Relaxed structures from a DFT study of interstitial H near the interface of pseudomorphic Si on Si0.75Ge0.25(001)

They can include metastable forms and reference structures, such as a clean host or a free molecule. Learned potentials proposed many of the starting structures, and made any amorphous part.

A periodic cell (Ge30HSi210, net moment 1 μB), relaxed in r2SCAN:
241
Lattice="12.287 0 0 0 12.287 0 0 0 32.6992" pbc="T T T"
Si 7.987 0.604 0.689
Si 11.67 1.871 0.694
Si 3.065 3.061 0.712
Si 6.741 4.327 0.692
Ge 10.439 5.527 0.715
Si 1.846 6.747 0.711
Si 5.519 7.999 0.709
Ge 9.205 9.22 0.715
Ge 0.633 10.406 0.693
Si 4.306 11.673 0.716
Si 6.161 6.166 2.048
Ge 0.011 0.027 2.078
Si 3.691 1.228 2.071
Ge 7.376 2.467 2.073
Si 11.07 3.67 2.095
Si 2.429 4.897 2.054
Si 9.839 7.378 2.111
Si 1.24 8.561 2.1
Si 4.899 9.831 2.078
Si 8.55 11.081 2.078
Si 1.878 0.62 3.447
Si 5.518 1.819 3.441
Si 0.607 4.318 3.441
Ge 4.286 5.552 3.421
Si 7.982 6.777 3.419
Si 3.066 9.224 3.448
Si 6.728 10.455 3.44
Si 9.247 3.064 3.454
Si 11.685 7.972 3.457
Ge 10.4 11.68 3.476
Si 6.142 0.01 4.809
Ge 1.219 2.461 4.84
Ge 4.912 3.664 4.848
Ge 8.609 4.927 4.823
Si 0.002 6.138 4.827
Si 3.643 7.392 4.814
Si 7.357 8.603 4.758
Si 11.071 9.805 4.798
Si 2.485 11.082 4.795
Si 9.811 1.263 4.858
Si 7.96 0.661 6.176
Si 11.639 1.849 6.23
Si 3.056 3.083 6.245
Si 6.766 4.3 6.223
Si 10.475 5.522 6.211
Si 1.835 6.752 6.186
Ge 5.527 7.966 6.166
Ge 9.21 9.177 6.156
Ge 0.62 10.472 6.181
Si 4.297 11.732 6.16
Si 1.214 8.588 7.531
Ge 4.925 9.887 7.547
Si 12.283 0.036 7.594
Si 3.687 1.244 7.572
Si 7.368 2.472 7.571
Si 11.056 3.69 7.589
Si 2.447 4.928 7.574
Si 6.134 6.117 7.575
Si 9.799 7.327 7.557
Ge 8.618 11.097 7.553
Si 1.847 0.643 8.932
Si 5.524 1.881 8.921
Si 9.206 3.068 8.939
Si 0.613 4.313 8.941
Si 4.296 5.507 8.925
Si 7.973 6.721 8.915
Ge 11.642 8.008 8.924
Ge 3.03 9.242 8.934
Si 6.775 10.477 8.925
Si 10.466 11.694 8.964
Ge 6.173 0.04 10.308
Si 9.819 1.233 10.302
Si 1.26 2.483 10.293
Si 4.907 3.69 10.309
Si 8.56 4.896 10.288
Si 12.282 6.153 10.286
Ge 3.687 7.35 10.329
Ge 7.388 8.615 10.28
Si 11.048 9.862 10.339
Si 2.398 11.097 10.308
Si 8.023 0.638 11.713
Ge 11.695 1.821 11.67
Si 3.074 3.092 11.68
Si 6.743 4.296 11.675
Ge 10.411 5.565 11.657
Si 1.789 6.768 11.671
Si 5.554 7.988 11.68
Si 9.219 9.25 11.698
Si 0.606 10.449 11.689
Ge 4.26 11.701 11.685
Si 7.394 2.482 13.048
Si 2.405 4.941 12.996
Si 6.184 6.173 13.009
Si 1.241 8.616 13.034
Si 3.638 1.263 13.068
Ge 11.059 3.699 13.093
Si 9.782 7.408 13.055
Ge 4.923 9.815 13.094
Si 8.609 11.073 13.069
Si 0.006 12.256 13.078
Si 4.185 5.878 14.162
Si 1.835 0.597 14.425
Ge 5.556 1.76 14.425
Si 9.186 3.09 14.449
Si 0.651 4.31 14.434
Si 7.981 6.751 14.439
Ge 11.655 8.024 14.413
Si 3.031 9.239 14.45
Si 10.45 11.659 14.426
Si 6.804 10.422 14.456
H 4.59 4.613 15.137
Ge 9.815 1.222 15.815
Ge 1.242 2.45 15.814
Si 8.596 4.917 15.805
Ge 0.012 6.135 15.826
Si 3.664 7.44 15.809
Si 7.389 8.581 15.805
Si 11.047 9.859 15.823
Si 2.443 11.072 15.804
Si 6.159 12.211 15.834
Si 5.034 3.378 16.076
Si 7.963 0.584 17.202
Si 11.672 1.836 17.208
Si 6.827 4.28 17.24
Si 10.423 5.506 17.187
Si 1.879 6.751 17.193
Si 5.54 7.976 17.154
Si 9.219 9.202 17.171
Si 0.612 10.447 17.169
Si 4.293 11.644 17.169
Si 3.073 3.013 17.263
Si 11.057 3.675 18.547
Si 2.477 4.906 18.546
Si 6.142 6.139 18.529
Si 9.832 7.361 18.527
Si 1.237 8.598 18.524
Si 4.913 9.806 18.523
Si 8.6 11.033 18.54
Si 0.002 12.272 18.542
Si 3.688 1.17 18.572
Si 7.401 2.426 18.571
Si 1.839 0.578 19.912
Si 5.537 1.822 19.899
Si 9.238 3.043 19.917
Si 0.622 4.29 19.886
Si 4.313 5.517 19.896
Si 7.989 6.75 19.881
Si 11.68 7.972 19.876
Si 3.075 9.201 19.885
Si 6.754 10.425 19.884
Si 10.446 11.652 19.889
Si 1.234 2.442 21.239
Si 4.922 3.669 21.244
Si 8.604 4.903 21.236
Si 0.006 6.132 21.235
Si 3.689 7.36 21.239
Si 7.372 8.586 21.239
Si 11.063 9.809 21.236
Si 6.15 12.267 21.245
Si 9.846 1.201 21.257
Si 2.459 11.029 21.256
Si 7.993 0.595 22.595
Si 11.685 1.826 22.599
Si 3.075 3.06 22.59
Si 6.764 4.287 22.591
Si 10.448 5.518 22.585
Si 1.846 6.746 22.59
Si 5.531 7.974 22.591
Si 9.218 9.2 22.588
Si 0.614 10.421 22.598
Si 4.304 11.658 22.594
Si 3.689 1.217 23.94
Si 7.377 2.443 23.94
Si 11.061 3.674 23.939
Si 2.459 4.903 23.94
Si 6.146 6.131 23.941
Si 9.833 7.358 23.94
Si 1.229 8.583 23.948
Si 4.919 9.816 23.943
Si 8.607 11.042 23.945
Si 0.008 12.271 23.947
Si 1.848 0.604 25.294
Si 5.532 1.832 25.289
Si 9.218 3.06 25.291
Si 0.615 4.292 25.291
Si 4.302 5.518 25.289
Si 7.99 6.745 25.29
Si 11.672 7.973 25.296
Si 3.074 9.205 25.291
Si 6.761 10.431 25.293
Si 10.449 11.662 25.296
Si 9.832 1.22 26.645
Si 1.231 2.45 26.642
Si 4.916 3.675 26.639
Si 8.6 4.901 26.642
Si -0.001 6.132 26.646
Si 3.688 7.362 26.639
Si 7.377 8.588 26.642
Si 11.062 9.819 26.645
Si 2.462 11.05 26.643
Si 6.145 12.277 26.641
Si 7.985 0.607 27.992
Si 11.676 1.839 27.995
Si 3.075 3.066 27.991
Si 6.755 4.29 27.992
Si 10.441 5.517 27.993
Si 1.845 6.753 27.991
Si 5.531 7.976 27.987
Si 9.217 9.209 27.994
Si 0.619 10.438 27.991
Si 4.302 11.666 27.994
Si 3.687 1.226 29.345
Si 7.367 2.448 29.345
Si 2.46 4.912 29.34
Si 6.136 6.133 29.34
Si 9.825 7.362 29.339
Si 1.234 8.597 29.342
Si 4.92 9.819 29.335
Si 8.601 11.055 29.344
Si 0.006 12.282 29.341
Si 11.058 3.68 29.351
Si 1.845 0.612 30.695
Si 5.525 1.84 30.703
Si 9.208 3.064 30.695
Si 0.621 4.301 30.693
Si 4.296 5.527 30.7
Si 7.976 6.754 30.686
Si 11.672 7.978 30.68
Si 3.082 9.207 30.691
Si 6.754 10.441 30.691
Si 10.448 11.677 30.688
Si 1.231 2.458 32.046
Si 8.574 4.909 32.03
Si 0.02 6.152 32.037
Si 7.343 8.591 32.035
Si 11.055 9.823 32.013
Si 2.494 11.059 32.032
Si 6.142 12.281 32.05
Si 9.832 1.226 32.051
Si 4.902 3.685 32.055
Si 3.684 7.369 32.058

A periodic cell (Ge30HSi210, charge +1), relaxed in r2SCAN:
241
Lattice="12.287 0 0 0 12.287 0 0 0 32.6992" pbc="T T T"
Si 7.986 0.604 0.689
Si 11.669 1.871 0.694
Si 3.064 3.061 0.712
Si 6.74 4.326 0.691
Ge 10.438 5.526 0.716
Si 1.845 6.747 0.71
Si 5.519 7.999 0.708
Ge 9.204 9.219 0.715
Ge 0.633 10.406 0.692
Si 4.307 11.672 0.716
Si 6.159 6.164 2.046
Ge 0.01 0.025 2.078
Si 3.689 1.226 2.071
Ge 7.373 2.464 2.073
Si 11.066 3.666 2.095
Si 2.426 4.895 2.052
Si 9.837 7.376 2.109
Si 1.238 8.559 2.098
Si 4.899 9.829 2.078
Si 8.548 11.079 2.078
Si 1.877 0.615 3.447
Si 5.516 1.813 3.441
Si 0.603 4.313 3.438
Ge 4.284 5.547 3.418
Si 7.98 6.772 3.417
Si 3.064 9.22 3.446
Si 6.728 10.449 3.44
Si 9.242 3.057 3.455
Si 11.683 7.968 3.454
Ge 10.399 11.675 3.475
Si 6.139 0.002 4.809
Ge 1.215 2.456 4.837
Ge 4.908 3.659 4.844
Ge 8.604 4.921 4.82
Si 12.284 6.132 4.823
Si 3.64 7.386 4.81
Si 7.356 8.595 4.758
Si 11.068 9.799 4.796
Si 2.483 11.074 4.793
Si 9.804 1.254 4.86
Si 7.955 0.645 6.181
Si 11.635 1.841 6.226
Si 3.053 3.076 6.24
Si 6.762 4.291 6.219
Si 10.47 5.515 6.207
Si 1.832 6.742 6.18
Ge 5.524 7.956 6.162
Ge 9.212 9.166 6.158
Ge 0.618 10.461 6.179
Si 4.294 11.721 6.159
Si 1.21 8.573 7.526
Ge 4.921 9.874 7.546
Si 12.276 0.025 7.587
Si 3.681 1.234 7.566
Si 7.364 2.461 7.567
Si 11.05 3.683 7.582
Si 2.443 4.92 7.569
Si 6.129 6.107 7.571
Si 9.801 7.316 7.56
Ge 8.61 11.076 7.561
Si 1.839 0.631 8.922
Si 5.519 1.868 8.915
Si 9.203 3.058 8.932
Si 0.608 4.304 8.933
Si 4.293 5.494 8.922
Si 7.968 6.711 8.909
Ge 11.648 7.99 8.93
Ge 3.026 9.221 8.928
Si 6.766 10.449 8.938
Si 10.463 11.681 8.96
Ge 6.167 0.026 10.301
Si 9.813 1.223 10.294
Si 1.248 2.471 10.278
Si 4.902 3.676 10.302
Si 8.558 4.889 10.277
Si 0.006 6.134 10.298
Ge 3.686 7.334 10.332
Ge 7.375 8.581 10.303
Si 11.045 9.849 10.336
Si 2.384 11.076 10.288
Ge 10.405 5.561 11.649
Si 8.018 0.632 11.706
Ge 11.688 1.81 11.662
Si 3.059 3.077 11.661
Si 6.74 4.294 11.661
Si 1.801 6.747 11.687
Si 5.543 7.946 11.712
Si 9.213 9.244 11.696
Si 0.603 10.435 11.683
Ge 4.248 11.662 11.656
Si 3.61 1.222 13.018
Si 7.387 2.484 13.028
Si 2.421 4.91 13.018
Si 9.783 7.405 13.048
Si 1.242 8.603 13.033
Ge 11.042 3.692 13.077
Si 6.153 6.112 13.06
Ge 4.918 9.8 13.091
Si 8.603 11.072 13.063
Si 12.285 12.242 13.067
Si 1.831 0.566 14.414
Ge 5.514 1.778 14.365
Si 9.174 3.09 14.444
Si 0.633 4.298 14.419
Si 4.249 5.572 14.365
Si 7.972 6.775 14.432
Ge 11.655 8.022 14.411
Si 6.788 10.455 14.449
Si 10.444 11.656 14.418
Si 3.043 9.19 14.45
Si 4.598 3.605 15.584
Ge 9.807 1.224 15.803
Ge 1.196 2.425 15.794
Si 8.679 4.964 15.787
Ge 0.043 6.141 15.816
Si 3.69 7.368 15.808
Si 7.389 8.613 15.801
Si 11.048 9.862 15.82
Si 2.448 11.039 15.796
Si 6.131 12.256 15.827
H 5.881 4.043 16.417
Si 5.543 8.001 17.145
Si 7.957 0.594 17.183
Si 11.647 1.837 17.209
Si 3.026 3.055 17.217
Si 10.476 5.537 17.201
Si 1.886 6.774 17.199
Si 9.22 9.221 17.169
Si 0.611 10.454 17.166
Si 4.284 11.652 17.159
Si 7.071 4.415 17.399
Si 3.7 1.21 18.527
Si 11.067 3.688 18.549
Si 2.469 4.929 18.546
Si 9.844 7.388 18.532
Si 1.238 8.617 18.529
Si 4.915 9.825 18.524
Si 8.597 11.051 18.537
Si 0.003 12.284 18.538
Si 7.407 2.416 18.585
Si 6.153 6.216 18.582
Si 1.849 0.617 19.885
Si 5.524 1.848 19.898
Si 9.247 3.07 19.924
Si 0.625 4.306 19.896
Si 4.31 5.527 19.902
Si 8.019 6.788 19.916
Si 11.687 7.994 19.885
Si 3.077 9.221 19.885
Si 6.756 10.442 19.884
Si 10.446 11.67 19.886
Si 1.239 2.459 21.241
Si 0.008 6.151 21.24
Si 3.69 7.38 21.24
Si 11.065 9.832 21.24
Si 2.467 11.063 21.239
Si 6.149 12.285 21.239
Si 9.847 1.216 21.257
Si 4.923 3.689 21.253
Si 8.608 4.922 21.251
Si 7.379 8.62 21.26
Si 7.992 0.613 22.594
Si 11.688 1.843 22.599
Si 3.075 3.075 22.596
Si 6.766 4.303 22.6
Si 10.455 5.534 22.596
Si 1.849 6.762 22.593
Si 5.533 7.989 22.595
Si 9.227 9.224 22.601
Si 0.621 10.449 22.589
Si 4.306 11.678 22.592
Si 0.009 0 23.948
Si 3.692 1.232 23.944
Si 7.379 2.456 23.945
Si 11.066 3.688 23.945
Si 2.461 4.919 23.944
Si 6.147 6.147 23.946
Si 9.836 7.375 23.946
Si 1.233 8.606 23.942
Si 4.92 9.834 23.943
Si 8.608 11.063 23.951
Si 1.85 0.618 25.296
Si 5.534 1.844 25.293
Si 9.222 3.072 25.294
Si 0.619 4.305 25.295
Si 4.304 5.531 25.293
Si 7.993 6.758 25.294
Si 11.678 7.99 25.294
Si 3.076 9.22 25.291
Si 6.762 10.444 25.295
Si 10.451 11.678 25.298
Si 6.145 0 26.644
Si 9.835 1.232 26.65
Si 1.233 2.462 26.646
Si 4.918 3.687 26.642
Si 8.602 4.912 26.644
Si 0.002 6.147 26.646
Si 3.688 7.375 26.639
Si 7.377 8.601 26.643
Si 11.062 9.832 26.646
Si 2.462 11.062 26.644
Si 7.986 0.615 27.994
Si 11.678 1.849 27.998
Si 3.077 3.075 27.994
Si 6.758 4.298 27.994
Si 10.444 5.527 27.993
Si 1.847 6.762 27.992
Si 5.532 7.985 27.988
Si 9.218 9.218 27.994
Si 0.62 10.447 27.992
Si 4.302 11.675 27.996
Si 0.006 0.002 29.343
Si 3.687 1.233 29.347
Si 7.368 2.455 29.347
Si 2.461 4.92 29.341
Si 6.137 6.141 29.341
Si 9.825 7.37 29.34
Si 1.233 8.605 29.343
Si 4.919 9.826 29.336
Si 8.601 11.061 29.345
Si 11.059 3.689 29.352
Si 1.846 0.616 30.697
Si 5.526 1.844 30.704
Si 9.21 3.068 30.695
Si 0.622 4.306 30.694
Si 4.296 5.532 30.701
Si 7.976 6.759 30.686
Si 11.672 7.982 30.681
Si 3.082 9.211 30.692
Si 6.754 10.445 30.691
Si 10.448 11.681 30.689
Si 1.23 2.461 32.047
Si 8.573 4.911 32.03
Si 0.018 6.154 32.038
Si 7.342 8.594 32.034
Si 11.054 9.826 32.014
Si 2.494 11.062 32.032
Si 9.831 1.229 32.051
Si 4.901 3.688 32.056
Si 3.683 7.372 32.058
Si 6.142 12.284 32.05

A periodic cell (Ge30HSi210, charge +1), relaxed in r2SCAN:
241
Lattice="12.287 0 0 0 12.287 0 0 0 32.6992" pbc="T T T"
Si 7.993 0.609 0.686
Si 11.676 1.875 0.691
Si 3.071 3.065 0.709
Si 6.747 4.33 0.688
Ge 10.445 5.531 0.712
Si 1.852 6.752 0.707
Si 5.527 8.003 0.704
Ge 9.211 9.224 0.712
Ge 0.64 10.41 0.689
Si 4.314 11.677 0.713
Si 2.435 4.9 2.048
Si 6.168 6.169 2.043
Ge 0.019 0.03 2.074
Si 3.698 1.231 2.068
Ge 7.383 2.47 2.07
Si 11.075 3.671 2.092
Si 9.847 7.381 2.106
Si 1.248 8.564 2.095
Si 4.909 9.833 2.074
Si 8.558 11.084 2.075
Si 1.887 0.618 3.443
Si 5.526 1.817 3.438
Si 0.614 4.317 3.434
Ge 4.294 5.55 3.414
Si 7.991 6.775 3.413
Si 3.076 9.222 3.441
Si 6.74 10.452 3.438
Si 9.253 3.061 3.452
Si 11.694 7.971 3.451
Ge 10.409 11.678 3.472
Si 6.151 0.006 4.806
Ge 1.227 2.46 4.833
Ge 4.921 3.662 4.841
Ge 8.618 4.925 4.819
Si 0.01 6.135 4.82
Si 3.652 7.387 4.805
Si 7.37 8.597 4.756
Si 11.082 9.802 4.793
Si 2.497 11.077 4.788
Si 9.818 1.258 4.858
Si 7.969 0.647 6.177
Si 11.649 1.845 6.224
Si 3.065 3.078 6.237
Si 6.775 4.293 6.216
Si 10.485 5.518 6.206
Si 1.845 6.742 6.176
Ge 5.537 7.956 6.157
Ge 9.228 9.164 6.156
Ge 0.636 10.462 6.173
Si 4.307 11.722 6.156
Si 1.224 8.573 7.522
Ge 4.934 9.873 7.54
Si 0.012 0.027 7.579
Si 3.695 1.236 7.562
Si 7.38 2.464 7.563
Si 11.067 3.687 7.582
Si 2.457 4.921 7.566
Si 6.144 6.109 7.568
Si 9.82 7.317 7.564
Ge 8.627 11.077 7.554
Si 1.857 0.637 8.924
Si 5.535 1.87 8.909
Si 9.218 3.061 8.93
Si 0.625 4.307 8.936
Si 4.307 5.497 8.918
Si 7.984 6.711 8.909
Ge 11.671 7.987 8.936
Ge 3.04 9.218 8.923
Si 6.782 10.444 8.927
Si 10.488 11.674 8.945
Ge 6.185 0.022 10.285
Si 9.852 1.219 10.271
Si 1.267 2.478 10.285
Si 4.919 3.678 10.297
Si 8.575 4.892 10.28
Si 0.031 6.132 10.311
Ge 3.697 7.333 10.331
Ge 7.39 8.582 10.302
Si 11.064 9.85 10.333
Si 2.393 11.073 10.28
Ge 4.268 11.647 11.642
Si 8.061 0.602 11.665
Ge 11.704 1.816 11.666
Si 3.081 3.098 11.667
Si 6.749 4.301 11.661
Ge 10.423 5.562 11.653
Si 1.83 6.739 11.708
Si 5.555 7.94 11.704
Si 9.233 9.238 11.691
Si 0.617 10.438 11.687
Si 3.591 1.214 12.995
Si 7.469 2.472 12.971
Si 1.251 8.605 13.035
Ge 11.059 3.697 13.085
Si 2.46 4.912 13.062
Si 6.167 6.121 13.07
Si 9.799 7.405 13.05
Ge 4.929 9.789 13.09
Si 8.627 11.063 13.059
Si 0.014 12.25 13.072
Ge 5.643 1.5 14.164
Si 1.838 0.583 14.434
Si 0.645 4.312 14.43
Si 4.281 5.607 14.41
Si 7.993 6.761 14.429
Ge 11.665 8.026 14.415
Si 6.817 10.405 14.438
Si 10.459 11.661 14.421
Si 9.191 3.095 14.455
Si 3.042 9.214 14.451
H 5.292 2.789 15.165
Ge 9.824 1.228 15.806
Ge 1.234 2.457 15.808
Si 8.6 4.94 15.801
Ge 0.017 6.141 15.829
Si 3.681 7.41 15.819
Si 7.396 8.583 15.809
Si 11.052 9.865 15.822
Si 2.45 11.053 15.803
Si 6.175 12.18 15.847
Si 4.827 4.007 16.033
Si 7.97 0.616 17.194
Si 11.669 1.854 17.209
Si 3.046 3.099 17.247
Si 6.804 4.372 17.233
Si 10.424 5.527 17.188
Si 1.871 6.782 17.203
Si 5.538 8.013 17.162
Si 9.221 9.225 17.172
Si 0.61 10.464 17.17
Si 4.282 11.671 17.164
Si 0.002 0.008 18.538
Si 3.705 1.233 18.538
Si 7.362 2.469 18.537
Si 11.05 3.698 18.544
Si 9.833 7.386 18.53
Si 1.233 8.627 18.533
Si 4.916 9.844 18.531
Si 8.597 11.06 18.538
Si 2.446 4.952 18.579
Si 6.149 6.204 18.566
Si 1.847 0.628 19.883
Si 5.532 1.856 19.898
Si 9.21 3.079 19.89
Si 0.598 4.32 19.906
Si 4.307 5.551 19.907
Si 8 6.792 19.905
Si 11.677 8 19.882
Si 3.074 9.233 19.886
Si 6.756 10.456 19.889
Si 10.443 11.681 19.885
Si 6.149 0.011 21.243
Si 9.829 1.236 21.239
Si 1.231 2.47 21.238
Si 4.918 3.701 21.247
Si 8.599 4.929 21.239
Si 12.282 6.166 21.248
Si 3.686 7.395 21.248
Si 11.059 9.84 21.237
Si 2.463 11.075 21.239
Si 7.374 8.625 21.253
Si 7.99 0.624 22.593
Si 11.674 1.853 22.587
Si 3.071 3.086 22.591
Si 6.762 4.313 22.594
Si 10.441 5.543 22.593
Si 1.843 6.775 22.594
Si 5.531 8.002 22.597
Si 9.22 9.232 22.597
Si 0.616 10.458 22.586
Si 4.303 11.688 22.591
Si 0.001 0.012 23.939
Si 3.688 1.243 23.94
Si 7.376 2.467 23.942
Si 11.061 3.697 23.939
Si 2.458 4.929 23.941
Si 6.145 6.156 23.943
Si 9.829 7.384 23.944
Si 1.229 8.617 23.942
Si 4.917 9.845 23.944
Si 8.605 11.072 23.948
Si 1.844 0.628 25.289
Si 5.532 1.853 25.289
Si 9.219 3.08 25.291
Si 0.616 4.313 25.29
Si 4.302 5.54 25.29
Si 7.989 6.768 25.293
Si 11.674 7.998 25.292
Si 3.073 9.23 25.29
Si 6.761 10.455 25.293
Si 10.449 11.686 25.295
Si 6.144 0.011 26.642
Si 9.834 1.241 26.646
Si 1.232 2.47 26.641
Si 4.918 3.696 26.639
Si 8.602 4.921 26.641
Si 0.001 6.154 26.642
Si 3.688 7.384 26.637
Si 7.376 8.611 26.642
Si 11.061 9.841 26.643
Si 2.46 11.072 26.64
Si 7.987 0.623 27.991
Si 11.679 1.856 27.995
Si 3.077 3.082 27.99
Si 6.758 4.306 27.991
Si 10.445 5.534 27.99
Si 1.847 6.769 27.988
Si 5.532 7.993 27.985
Si 9.218 9.226 27.992
Si 0.62 10.454 27.989
Si 4.302 11.683 27.992
Si 0.009 0.01 29.339
Si 3.69 1.241 29.344
Si 7.37 2.463 29.344
Si 11.062 3.696 29.349
Si 2.463 4.927 29.338
Si 6.139 6.149 29.337
Si 9.828 7.377 29.336
Si 1.236 8.612 29.339
Si 4.921 9.834 29.333
Si 8.604 11.069 29.343
Si 1.849 0.622 30.694
Si 5.529 1.851 30.701
Si 9.214 3.075 30.692
Si 0.626 4.311 30.691
Si 4.3 5.537 30.697
Si 7.981 6.765 30.683
Si 11.676 7.989 30.677
Si 3.086 9.217 30.688
Si 6.757 10.452 30.688
Si 10.452 11.687 30.686
Si 6.147 0.003 32.047
Si 9.837 1.235 32.048
Si 1.236 2.466 32.043
Si 8.579 4.918 32.027
Si 0.024 6.16 32.034
Si 7.348 8.6 32.031
Si 11.06 9.832 32.01
Si 2.5 11.068 32.029
Si 4.907 3.694 32.052
Si 3.689 7.378 32.055
